Calculated properties

Task: estimate the PBEsol ΔSCF on r²SCAN+rVV10 geometries result for a surface Pd atom (bonded to H and 9 Pd; level with the adsorbate-free surface's top heavy atom; one of 6 alike) beside reacted GeH4 (split into GeH (on Pd) and 3 × H (on Pd)) on bare Pd(111) (coverage 0.95 per nm²) (remark: its lab check passed, but had no case like this; other products may be lower).
Answer: core-level Pd 3d5/2 binding energy (from the Fermi level, calibrated to one measured line) 335.05 eV and core-level Pd 3d5/2 binding-energy shift (relative to the substrate's own line) -0.03 eV